glassy InGaZnO₄, Zn atom (bonded to 5 O at 2.05 to 2.22 Å), sample 6, generated by quenching, no defect introduced | LAK on r2SCAN geometries (remark: such values missed their lab check; a learned potential made the glass) | quadrupole coupling C_Q of ⁶⁷Zn: 16.1 MHz